DFT results

Formula; System; Theory; Remark; Result
hydroxyl-covered anatase TiO₂(001) with a terminal OH density of 4.7 × 10¹⁴ cm⁻²; F atom (bonded to 2 Ti of the surface) of reacted HF (split into F (on Ti) and H (on O)), surface coverage 0.78 nm⁻²; HSE06 ΔSCF on r2SCAN+rVV10 geometries; "its lab check passed, but had no case like this; the real surface's full reconstruction is left out; other products may be lower"; F 1s binding energy (referenced to the vacuum level of the adsorbate-free surface, calibrated to one measured line) 689.23 eV
F/AlN(0001) at θ = 0.75 F per surface Al; "surface F atom (bonded to Al; 0.1 Å below the adsorbate-free surface's top heavy atom; F-Al 1.68 Å) beside intact adsorbed HCl, surface coverage 1.00 nm⁻²"; HSE06 ΔSCF on r2SCAN+rVV10 geometries; "its lab check passed, but had no case like this; the slab has an unscreened polarization field; the slab's own field lowers the top's lines by roughly 0.55 eV against the substrate's; at best metastable, as a reacted form is lower; a bond of the surface opens"; F 1s binding energy (referenced to the vacuum level of the adsorbate-free surface, calibrated to one measured line) 690.80 eV
bare Cu(100) surface; F atom (bonded to 2 Cu of the surface) of adsorbed atomic F, surface coverage 0.99 nm⁻²; RPBE ΔSCF on r2SCAN+rVV10 geometries; its lab check passed, but had no case like this; F 1s binding energy (referenced to the Fermi level, calibrated to one measured line) 682.83 eV
aminated monoclinic HfO2(001), with 3.8 bridging NH2 and 3.8 bridging OH per nm²; F atom (bonded to Si, and to Hf of the surface) of intact adsorbed SiF4, coverage 0.95 per nm²; r2SCAN ΔSCF on r2SCAN+rVV10 geometries; "its lab check passed, but had no case like this; the surface is metastable, as it has a lower form"; F 1s binding energy (referenced to the vacuum level of the adsorbate-free surface, calibrated to one measured line) 689.98 eV
clean (010)-oriented NiSi surface (Pnma convention, b shorter than a and c); "F atom (bonded to Ta; F-Ta 1.86 Å; one of 2 alike) of intact adsorbed TaF5, surface coverage 0.89 nm⁻²"; r2SCAN ΔSCF on r2SCAN+rVV10 geometries; "its lab check passed, but had no case like this; the thin slab distorts; the surface is metastable, as it has a lower form; partly dissociated, with a bond stretched by over 18%; at best metastable, as a reacted form is lower"; F 1s binding energy (referenced to the Fermi level, calibrated to one measured line) 684.90 eV
unpassivated germanium (100) in the p(2×2) tilted-dimer structure; "F atom (bonded to C; F-C 1.34 Å; one of 2 alike) of intact adsorbed hexafluorobutadiene, surface coverage 0.78 nm⁻²"; r2SCAN ΔSCF on r2SCAN+rVV10 geometries; its lab check passed, but had no case like this; F 1s binding energy (referenced to the vacuum level of the adsorbate-free surface, calibrated to one measured line) 691.99 eV
GaN(101̄0) (clean surface); "F atom (bonded to Mo, and to Ga of the surface; F-Mo 2.10 Å, F-surface Ga 1.95 Å) of intact adsorbed MoF6, surface coverage 1.01 nm⁻²"; PBEsol ΔSCF on r2SCAN+rVV10 geometries; its lab check passed, but had no case like this; F 1s binding energy (referenced to the vacuum level of the adsorbate-free surface, calibrated to one measured line) 690.20 eV
dimerized Si(100) (2×1) fully covered by NH₂/H pairs, one per dimer, with the NH₂ groups in line along one side of the row; "F atom (bonded to B; one of 3 alike) of intact adsorbed BF3, surface coverage 0.85 nm⁻²"; r2SCAN ΔSCF on r2SCAN+rVV10 geometries; its lab check passed, but had no case like this; F 1s binding energy (referenced to the vacuum level of the adsorbate-free surface, calibrated to one measured line) 690.08 eV